Calculated properties

rVV10 gives CoSeBr (space group #12) (remark: doubtful: it relaxed to a cell whose proportions differ from the given one's by over 8%) a K_0 of 39 GPa.